First-principles data

compound	symmetry	case	theory	remark	result
MoO2Br2 on NH-precovered Mo(321) (12.6 NH/nm²)	-	lateral cell area: 1.11 nm²	RPBE//rev-vdW-DF2	the same calculation in rev-vdW-DF2 missed its lab check on clean surfaces; it may split as it lands; a ligand has nearly left the adsorbed molecule; an adsorbed state may be short-lived	shift in adsorption energy vs. the clean surface (positive if weaker) 2.51 eV
interstitial O near the interface of orthorhombic Hf0.5Zr0.5O2(100) on amorphous SiO2	-	1.3 Å into the amorphous SiO2 from interface 1, bonded to 1 O + 1 Si at charge 0, bonded to 1 Hf + 1 Si at charge -2	HISS	one site in one model; a metastable level in HSE06; the same calculation in HSE06 missed its lab check	defect charge transition energy (0/-1) above the valence band edge of orthorhombic Hf0.5Zr0.5O2 3.47 eV; defect charge transition energy (-1/-2) above the valence band edge of orthorhombic Hf0.5Zr0.5O2 2.18 eV
β-gallia	C2/m	vacancy-Li pair (Vac_O–Li_Ga), Ga site with 4 O neighbours at a mean 1.84 Å and O site with 3 Ga neighbours at a mean 1.91 Å, magnetic moment 2 μ_B at q = +2 and 1 μ_B at q = +1	HISS	such barriers missed their lab check, and real ones can be far lower	electron capture barrier from Marcus theory (initial charge state +2) 1.27 eV
amorphous In-Ga-Zn-O (In:Ga:Zn = 1:2:1)	-	O atom (bonded to 1 In, 1 Ga and 2 Zn; 2.76 Å from the defect) at an O vacancy holding one H (charge +1; as H on metal; the missing O was bonded to 2 In and 1 Ga; nearest metals Ga at 1.9 Å, In at 2.3 Å, In at 2.3 Å, Zn at 3.0 Å and In at 3.7 Å)	LAK on r2SCAN geometries	such values missed their lab check; a learned potential made the glass	¹⁷O C_Q 3.54 MHz
cobalt monosilicide	P213	H interstitial, 1 bar H2 atmosphere, in the absence of compound formation	r2SCAN+rVV10 on rescaled r2SCAN geometries	not checked against measurements	base-10 logarithm of the solid solubility of hydrogen at 100 °C in atoms per matrix atom -15.5; base-10 logarithm of the solid solubility of hydrogen at 400 °C in atoms per matrix atom -10.3; base-10 logarithm of the solid solubility of hydrogen at 800 °C in atoms per matrix atom -7.9
Si0.5Ge0.5(100) with OH at each dimer's Si site and H at its Ge site, arranged on alternate sides of the dimer row	-	band of the rock of CH3 bonded to N (the 3rd highest in wavenumber of 3 such; 6 modes per cell) at the reacting site after the step O-H* + Hf(NMe2)4 → O-Hf(NMe2)3* + HNMe2, A_cell = 1.2 nm²	r2SCAN+rVV10	one random arrangement of the alloy; the product may have lower forms	intensity-weighted centroid of the harmonic frequencies 1084 cm-1; ν̃_harm with H replaced by ²H 833 cm-1
ZB Zn0.67Mg0.33O containing lanthanum dopants on 8.33% of cation sites and compensating cation vacancies at a site fraction of 4.17%	-	fully relaxed Zn26Mg16La4O48 supercell, one special quasi-random structure	HSE06 on r2SCAN+rVV10 geometries	this method missed its lab check	calculated band gap Eg (counting any defect levels) 3.41 eV
heavily doped SiGe (F-43m) with 3.12% substitution of Si by V ([V] = 7.3×10²⁰ cm⁻³)	-	ordered alloy, periodically repeated neutral dopants, lattice constants fixed at the undoped r2SCAN values, no SOC	r2SCAN	not checked against measurements	no. of itinerant holes per dopant atom 1
the reaction HfCpCl* → HfCl* + (Cp)* on Hf/N-terminated HfN(100)	-	-	rev-vdW-DF2	this method puts whole depositions too far uphill	energy of reaction with all species adsorbed separately 1.30 eV
ordered Hf0.5Zr0.5O2	Pc	H-vacancy pair (H_i–Vac_O), O site, CN = 2 Hf + 1 Zr, ⟨d⟩ = 2.11 Å, M = 1 μB (q = +2) and 0 μB (q = +1), metastable geometry for q = +1	HISS	one charge is never the lowest (negative U); the pair isn't bound at some charges; such values missed their lab check	emission bandwidth at 0 K for electron capture by a center of charge +2 0.46 eV
cleavage of the Y-O bond in Y(OH)2(H2O)-OSi(OH)3 (a model cluster for Y silicate) by aqueous H3PO4	-	3 additional explicit waters, etchant concentration 1 mol/L, via initial coordination of the entering group to the metal	B3LYP-D4/C-PCM	this method missed its lab check; the metal has fewer neighbors than in many solids, so may react far more easily than its film; the metal may hold too few waters; ωB97M-V's barriers on metals are below measured ones; forms with a further bridge, which can be much lower, were left out	Gibbs energy change at 25 °C on going from the structure at the foot of the ωB97M-V barrier to the one at its top 38.8 kJ mol⁻¹
alpha-quartz silicon dioxide	P3221	N-Ge pair (N_O–Ge_Si), minimum-energy configuration at every charge state	HSE06	the supercell may bias an open shell's anisotropy; not checked against measurements	ΔE^f (q = 0, hydrostatic, ΔV/V0 = -1.5%) 14 meV; ΔE^f (q = 0, hydrostatic, ΔV/V0 = +1.5%) -11 meV; strain-induced shift in formation energy under -2% in-plane biaxial strain on (001), charge state q = 0 39 meV; strain-induced shift in formation energy under +2% in-plane biaxial strain on (001), charge state q = 0 -27 meV; change in defect formation energy at -1% strain under uniaxial stress along [100] for charge state 0, most favorable orientation 2 meV; change in defect formation energy at +1% strain under uniaxial stress along [100] for charge state 0, most favorable orientation -18 meV
gas-phase formation of GaClF2 and SiF(CH3)3 from GaF3 and SiCl(CH3)3 via ligand exchange	-	-	ωB97X-D3(BJ)	-	ΔSr(T = 298 K, P = 1 bar) 10.2 J/(mol K); ZPE correction to ΔH_rxn 0.1 kJ mol⁻¹
anatase TiO2	I41/amd	Al on Ti's site next to F on O's site, charge +1, spin 1/2, about C1 symmetry, nucleus: F with 1 Al at 1.90 Å and 2 Ti at 2.12 to 2.29 Å, part of the defect, 2.6 Å from the atom with the most spin	r2SCAN on HSE06 geometries	a lower, rearranged state exists	spin density integrated over the atom's Voronoi cell 0.012 electrons
polar orthorhombic (Pca21) HfO2 with Sc on 9.38% of the cation sites and V on 9.38% of the cation sites	-	fully relaxed Hf26Sc3V3O64 supercell, one special quasi-random structure	r2SCAN+rVV10	not checked against measurements	mean electronic dielectric constant 5.09
Si3Ge (P-4m2) doped with selenium to 7.5×10²⁰ cm⁻³ (6.25% of the germanium sites)	-	ordered alloy, periodically repeated neutral dopants, lattice constants fixed at the undoped r2SCAN values, no SOC	LAK on r2SCAN geometries	not checked against measurements	calculated undoped band-gap energy Eg0 0.929 eV